DFT results

## ScZrGe2As2 (space group P4mm, #99)
OFR2 results
formation energy: -0.7 eV per atom

## Mg7ZnGe4 (space group P-43m, #215)
PBEsol+D3(BJ) results
formation energy: -0.2 eV per atom

## Ba2Ga4Te5Se3 (space group Pm)
DFT-HSE06 results
formation energy: -1.1 eV per atom

## Ga4AlInN2As4 (space group P1, #1)
r2SCAN+rVV10 results
remark: doubtful: it includes the strain energy of another functional's geometry
formation energy: -0.3 eV per atom

## Mg3Cd2ZnS6 (space group P-4m2, #115)
SCAN+rVV10 results
remark: doubtful: it includes the strain energy of another functional's geometry
formation energy: -1.3 eV per atom

## MgSiN2 (space group Cm, #8)
PET-MAD-S 1.6 (machine-learned potential) results
formation energy: -1.2 eV per atom

## Zr4TiMoN6 (space group P3m1, #156)
SevenNet-0 (machine-learned potential) results
formation energy: -1.4 eV per atom

## CoMg (space group Pm-3m, #221)
optPBE-vdW results
formation energy: 0.2 eV per atom

## CaSn2S3 (space group I4/mmm, #139)
DFT (LDA) results
formation energy: -1.1 eV per atom

## YPd (space group Cmcm, #63)
DFT-PBEsol results
formation energy: -0.9 eV per atom
observed: YPd (phase not stated): formation enthalpy -0.984 eV/atom (298 K, high temperature calorimetry)

## Ti3N (space group Cmmm, #65)
DFT-PBEsol results
formation energy: -1.1 eV per atom

## AgZr2Au3 (space group P4/mmm, #123)
DFT-PBEsol results
formation energy: -0.4 eV per atom